Crystal & Case & Theory & Remark & Distance from Mg to its nearest bonded O neighbour [Å] & Maximum Mg–O bond length [Å] & r(Mg_surf–Si_ads) [Å] \\
\hline
MgO(100) (clean surface) & surface Mg atom (bonded to 5 O, and to Si of the adsorbate; 0.1 Å above the adsorbate-free surface's top heavy atom) beside the adsorbed product of the step Si2Cl6 → SiCl3* + SiCl3* (SiCl3 = trichlorosilyl), at a coverage of 0.71/nm² & r2SCAN+rVV10 & the product may have lower forms & 2.00 & 2.42 & 2.82 \\